First-principles data

At the r²SCAN+rVV10 with HSE06 band edges level, bromine substituting for sulfur in palladium thiophosphate (#164) (2d (1/3, 2/3, z) with z = 0.6, growth limit where the defect's ΔH_f is lowest) (remark: further charges may be stable) shows a formation energy in the +1 charge state with the Fermi level at the valence band maximum of -0.03 eV, a formation energy in the 0 charge state with the Fermi level at the valence band maximum of 1.88 eV and a formation energy in the -1 charge state with the Fermi level at the valence band maximum of 3.73 eV.